{"formula": "an O vacancy with added S near the interface of amorphous SiO2 on amorphous InGaZnO4", "case": "0.3 Å into the amorphous SiO2 from interface 1", "xc": "HISS", "remark": "one site in one model; a metastable level in HSE06; includes a wider rearrangement of the stack; its depth differs with its charge; the same calculation in HSE06 missed its lab check", "defect level (+3/+2) above EV of a-InGaZnO₄ [eV]": 0.46, "defect level (+2/+1) above EV of a-InGaZnO₄ [eV]": 3.04}
{"formula": "near-interface N_O in an a-Al₂O₃/a-InGaZnO₄ stack", "case": "0.4 Å into the amorphous Al2O3 from interface 2, at a site bonded to 2 Al + 2 In", "xc": "TASK", "remark": "one site in one model; a metastable level in HSE06; the glass itself may hold the carrier; includes a wider rearrangement of the stack; the same calculation in HSE06 missed its lab check", "defect level (+2/+1) above EV of a-InGaZnO₄ [eV]": 0.48}
{"formula": "oxygen-vacancy–sulfur complex near the interface of an amorphous HfO₂ film on amorphous InGaZnO₄", "case": "0.0 Å into the amorphous HfO2 from interface 1", "xc": "DFT (r2SCAN)", "remark": "one site in one model; a metastable level in HSE06; the glass itself may hold the carrier; the passivant doesn't stay bonded at the defect; includes a wider rearrangement of the stack; the same calculation in HSE06 missed its lab check", "defect level (+5/+4) above EV of a-InGaZnO₄ [eV]": 0.68}